Calculated properties

Crystal; Symmetry; Functional; Remark; Effective mass of electrons [m₀]
K2TiO3; Imm2; optB88-vdW; doubtful; 2.92